DFT results

We ran DFT-PBEsol on AuGaTe2 (I-42d) (+3.6% uniaxial strain along [110]) and found that its cell parameter a is 6.323 Å, its cell parameter along the c axis is 11.95 Å, its calculated density is 7.261 g/cm³, its mean nearest-neighbour (NN) spacing is 2.665 Å, its minimum first-shell distance around Ga is 2.652 Å and its maximum first-shell bond length around gallium is 2.674 Å.
We ran DD-r2SCANH on ZnHfN2 (I41/amd) and found that its calculated minimum direct energy gap is 2.924 eV.
We ran SCAN+rVV10 on GeHfPd (P-6m2) and found that its density of electronic states g(E) within roughly 0.2 eV on either side of the Fermi level is 0.326 states/eV per atom and its average Fermi velocity is 6.268 10⁵ m/s.
When AlLuMgO4 (Imma) is calculated with DFT-PBEsol, the average volume per atom is 12 Å³ per atom.